DFT results

At the r2SCAN+SOC level, Se substituting for Te in Sc4CuTe (P21/m) (1 in 4) shows a density of states within about 0.4 eV of the Fermi level of 0.948 states/eV per atom. According to DFT-HSE06, Co3FeY2Si4 (#115) has a density of states within about 0.4 eV of the Fermi level of 0.277 states/eV per atom. According to DFT-HSE06, a neutral Sb vacancy (next to 5 La and 1 Y) in YLa3Sb4 (#65) (supercell size: 32 atoms) has a density of states within about 0.4 eV of the Fermi level of 0.234 states/eV per atom. According to DFT-PBEsol, SrAl (C2/m) has a density of states within about 0.4 eV of the Fermi level of 0.740 states/eV per atom. According to vdW-DF3-opt2, an O-for-N substitution (site 2 of 2) in Ta2CN (#187) (25% O-doped) has a density of states within about 0.4 eV of the Fermi level of 0.398 states/eV per atom. At the v2-sregTM level, a neutral Pt-on-Al antisite (8-fold site) in RuPtNi2Al2 (P4mm) (24-atom cell) shows a density of states within about 0.4 eV of the Fermi level of 0.868 states/eV per atom. At the DFT-HSE06 level, Zr substituting for Pt in L12 CrPt3 (Pm-3m) (1 in 24) shows a density of states within about 0.4 eV of the Fermi level of 0.560 states/eV per atom, a spin polarisation near the Fermi level of 20.04 % and a largest spin moment on one atom of 3.470 μB. At the DFT-HSE06 level, GaZn4 (#12) shows a density of states within about 0.4 eV of the Fermi level of 0.254 states/eV per atom. According to r2SCAN+SOC, an In-for-Ga substitution (site 2 of 5) in Ga7CuBa2 (#35) (sublattice concentration 1/21) (remark: doubtful) has a density of states within about 0.4 eV of the Fermi level of 0.331 states/eV per atom. According to DFT-r2SCAN, a neutral Ge-on-Sc antisite in La3Sc2Ge3 (P63/mcm) (32-atom cell) has a density of states within about 0.4 eV of the Fermi level of 0.782 states/eV per atom. At the DFT-r2SCAN level, a neutral Sn vacancy in Sn2Mg5 (#15) (supercell size: 28 atoms) shows a density of states within about 0.4 eV of the Fermi level of 0.347 states/eV per atom. At the DFT (LDA) level, a Ti-for-Cr substitution in Zn2Co2Cr (#139) (sublattice concentration 1/5) shows a density of states within about 0.4 eV of the Fermi level of 0.766 states/eV per atom. At the DFT-r2SCAN level, a Cu-for-Pd substitution in Pd3Pt5 (#166) (sublattice concentration 1/12) shows a density of states within about 0.4 eV of the Fermi level of 1.470 states/eV per atom. According to r2SCAN+rVV10, a Ca-for-La substitution in rhombohedral lanthanum ferrite (25% Ca-doped) has a density of states within about 0.4 eV of the Fermi level of 0.260 states/eV per atom, a spin polarisation near the Fermi level of -15.85 %, a net spin moment of the cell of 17.69 μB and a largest spin moment on one atom of 3.710 μB. At the DFT-r2SCAN level, neutral C in an interstitial position in AuMgBa (#187) (supercell size: 24 atoms) shows a density of states within about 0.4 eV of the Fermi level of 0.618 states/eV per atom. According to r2SCAN+SOC, Pd5LaCaP2 (#123) has a density of states within about 0.4 eV of the Fermi level of 0.234 states/eV per atom.